r²SCAN run on Mg14TiCu intermetallic (space group No. 187) finished: G-modulus = 25.1 GPa, elastic modulus = 63.5 GPa, Poisson ratio = 0.26, mass density = 2.22 g/cm³, inverse volume compressibility = 44.8 GPa, universal elastic anisotropy index = 0.49
r²SCAN run on WMo3 intermetallic (space group No. 10) finished: G-modulus = 135 GPa, elastic modulus = 350 GPa, Poisson ratio = 0.30, mass density = 12.5 g/cm³, inverse volume compressibility = 285 GPa, universal elastic anisotropy index = 0.16
r²SCAN run on Mg2Rh3Ga intermetallic (space group No. 123) finished: G-modulus = 80.7 GPa, elastic modulus = 205 GPa, Poisson ratio = 0.27, mass density = 8.28 g/cm³, inverse volume compressibility = 150 GPa, universal elastic anisotropy index = 0.08
r²SCAN run on TiZnGa2 intermetallic (space group No. 123) finished: G-modulus = 77.4 GPa, elastic modulus = 190 GPa, Poisson ratio = 0.23, mass density = 7.07 g/cm³, inverse volume compressibility = 117 GPa, universal elastic anisotropy index = 0.02
r²SCAN run on NbNi4Zn5 intermetallic (space group No. 123) finished: G-modulus = 48.9 GPa, elastic modulus = 134 GPa, Poisson ratio = 0.37, mass density = 8.75 g/cm³, inverse volume compressibility = 166 GPa, universal elastic anisotropy index = 11
r²SCAN run on Tm-123 (Ba2TmCu3O7) finished: G-modulus = 66.0 GPa, elastic modulus = 169 GPa, Poisson ratio = 0.28, mass density = 7.29 g/cm³, inverse volume compressibility = 120 GPa, universal elastic anisotropy index = 0.59
r²SCAN run on YZn10Ga2 intermetallic (space group No. 69) finished: G-modulus = 41.5 GPa, elastic modulus = 107 GPa, Poisson ratio = 0.29, mass density = 7.24 g/cm³, inverse volume compressibility = 85.6 GPa, universal elastic anisotropy index = 0.57
r²SCAN run on Zr4GeC2S (space group No. 187) finished: G-modulus = 104 GPa, elastic modulus = 258 GPa, Poisson ratio = 0.23, mass density = 6.38 g/cm³, inverse volume compressibility = 160 GPa, universal elastic anisotropy index = 0.07
r²SCAN run on Sc4Hf intermetallic (space group No. 65) finished: G-modulus = 37.0 GPa, elastic modulus = 92.9 GPa, Poisson ratio = 0.25, mass density = 4.95 g/cm³, inverse volume compressibility = 62.9 GPa, universal elastic anisotropy index = 0.26
r²SCAN+rVV10 run on C18H4CuF10N2O4 (space group P-1) finished: G-modulus = 5.9 GPa, elastic modulus = 15.7 GPa, Poisson ratio = 0.33, mass density = 2.14 g/cm³, inverse volume compressibility = 11.8 GPa, universal elastic anisotropy index = 8.3
r²SCAN run on ScHf2Fe9 intermetallic (space group No. 166) finished: G-modulus = 83.6 GPa, elastic modulus = 212 GPa, Poisson ratio = 0.27, mass density = 8.90 g/cm³, inverse volume compressibility = 151 GPa, universal elastic anisotropy index = 0.11
r²SCAN+rVV10 run on GeAsSe (space group No. 12) finished: G-modulus = 16.9 GPa, elastic modulus = 41.9 GPa, Poisson ratio = 0.24, mass density = 5.04 g/cm³, inverse volume compressibility = 23.4 GPa, universal elastic anisotropy index = 4.6; vs measured: GeAsSe (Pnna): density = 5.03 g/cm³ (X-ray density, X-ray diffraction)
r²SCAN run on Ba2Mg6Ag3 intermetallic (space group No. 189) finished: G-modulus = 11.9 GPa, elastic modulus = 31.6 GPa, Poisson ratio = 0.33, mass density = 4.03 g/cm³, inverse volume compressibility = 31.3 GPa, universal elastic anisotropy index = 0.02
r²SCAN+rVV10 run on C6H4Br2S (space group No. 14) finished: G-modulus = 6.6 GPa, elastic modulus = 16.6 GPa, Poisson ratio = 0.25, mass density = 2.46 g/cm³, inverse volume compressibility = 11.0 GPa, universal elastic anisotropy index = 0.69
r²SCAN run on TiCrAs2 (titanium chromium arsenide) (space group No. 164) finished: G-modulus = 70.6 GPa, elastic modulus = 173 GPa, Poisson ratio = 0.23, mass density = 6.08 g/cm³, inverse volume compressibility = 106 GPa, universal elastic anisotropy index = 0.71
r²SCAN+rVV10 run on La2Te4SeS (space group No. 38) finished: G-modulus = 26.6 GPa, elastic modulus = 67.4 GPa, Poisson ratio = 0.26, mass density = 6.37 g/cm³, inverse volume compressibility = 42.2 GPa, universal elastic anisotropy index = 2.0